DFT results

Crystal	Symmetry	Case	Theory	Result
Mg$_2$CaSn$_2$S$_5$	I4/mmm	(100) face, d$_{slab}$ = 6.0 Å	PBE	average nearest-neighbor distance 2.643 angstrom; height difference between the highest and lowest nuclei in the film 4.076 angstrom; minimum interatomic distance 2.430 angstrom
AlPO4	P21	(001) surface, 9.0 Å film	PBE	average nearest-neighbor distance 1.578 angstrom; minimum interatomic distance 1.480 angstrom
InTe	C2/m	(100) face, d$_{slab}$ = 11.5 Å	PBEsol	average nearest-neighbor distance 2.946 angstrom; height difference between the highest and lowest nuclei in the film 9.091 angstrom; minimum interatomic distance 2.890 angstrom
LiMg2	P-3m1	(10-10) surface, 8.2 Å film	PBEsol	average nearest-neighbor distance 3.026 angstrom; height difference between the highest and lowest nuclei in the film 6.195 angstrom; minimum interatomic distance 2.960 angstrom
ZrSn3Se8	P-3m1	sheet, 2 layers	r²SCAN+D3(BJ)	average nearest-neighbor distance 2.698 angstrom; separation of the outermost nuclei along the surface normal 9.400 angstrom; avg. interlayer spacing 6.231 angstrom
orthorhombic CrVO4	Cmcm	(110) surface, 9.2 Å film	PBEsol	average nearest-neighbor distance 1.728 angstrom; height difference between the highest and lowest nuclei in the film 7.500 angstrom; minimum interatomic distance 1.669 angstrom
Pd	-	(001) film, ~10 Å thick, outermost Pd replaced by Au	PBEsol	average nearest-neighbor distance 2.738 angstrom; separation of the outermost nuclei along the surface normal 8.023 angstrom; shortest interatomic distance between a substituted site and the remainder of the film 2.825 angstrom
SnGeSeTe	R3m	(11$\bar{2}$0) face, d$_{slab}$ = 6.3 Å	r²SCAN	average nearest-neighbor distance 2.642 angstrom; height difference between the highest and lowest nuclei in the film 4.211 angstrom; minimum interatomic distance 2.532 angstrom